Ta<sub>2</sub>N (space group #162), Os dissolved, chemical potentials bounded by the elemental phases or spontaneous vacancy formation, competing compounds not considered / RPBE on r²SCAN geometries (remark: the same calculation in r2SCAN missed its lab check) / equilibrium activation energy for diffusion by the Ta vacancy mechanism, relative to its most stable site (Ta-rich limit): 4.88 eV / Q (V_Ta mechanism, equilibrium, N-rich, from the most stable site): 3.71 eV